According to optB86b-vdW on r2SCAN geometries, a substitutional Co impurity at the Al site (CoAl) in ScAl3 (Pm-3m, #221) (rich limits from the elemental reference phases or the onset of spontaneous vacancy formation, neglecting secondary compound phases) (remark: not checked against measurements) has a solution energy of Co under Al-rich conditions, relative to bulk Co of 0.08 eV and a solution energy of Co under Sc-rich conditions, relative to bulk Co of -0.56 eV.
At the detailed balance with unit sticking on optB88-vdW//rev-vdW-DF2 level, cyclic CH2CH2CH2CHCH adsorbed on the Mo(321) surface (remark: the same calculation in rev-vdW-DF2 missed its lab check on binding energies) shows a log10(k_des/s⁻¹) at 200 °C of -2.2, a log10(k_des/s⁻¹) at 300 °C of 1.2 and a log10(k_des/s⁻¹) at 400 °C of 3.6.
According to r2SCAN ΔSCF on r2SCAN+rVV10 geometries, a surface Cu atom (bonded to 9 Cu, and to N of the adsorbate; 0.1 Å above the adsorbate-free surface's top heavy atom; one of 3 alike) beside intact adsorbed NO on adsorbate-free Cu (111) facet (coverage = 1.14/nm2) has a Cu 2p3/2 BE (vs. E_F, one-point calibration to experiment) of 932.80 eV, a Cu 2p3/2 binding energy shift relative to the substrate peak of -0.01 eV, an initial-state Cu 2p3/2 chemical shift referenced to the substrate signal of 0.17 eV and a Cu 2p3/2 core-level shift from the substrate line (final-state part only) of -0.18 eV.
According to B3LYP-D4/C-PCM, the first transition state in the aqueous cleavage of the Si-N bond of Si(OH)3-NH2 (a cluster model of silicon nitride) by HF with H3PO4 (3 further explicit waters, etchant at 1 mol/L, its parts already together, associative path; at this point: Si-F forms and H transfer) has a r(Si–N_leaving) of 1.860 angstrom, a magnitude of the imaginary frequency ν‡ of 256 1/cm, an internuclear distance of the nascent Si–F bond of 2.367 angstrom and an entering group–reaction centre–leaving group angle of 174 °.